Computed values

Within HSE06 hybrid DFT, the (001) facet of orthorhombic Rh₆VTi₅ [Immm] (6.0 Å thick film) is found to have a calculated E_gap of 0.00 eV. The (010) surface of Sc6ZnSe5 [C2/m] (11.4 Å film) was studied in HSE06 hybrid DFT (remark: doubtful: it includes the strain energy of another functional's geometry), where its surface energy σ equals 0.87 J/m^2.